DFT results

YScGeSiO₇ (P1) was studied in DFT (PBE), where its energy of mixing from Y2GeSiO7 and Sc2GeSiO7 in the Cm structure equals -2.768 meV/atom.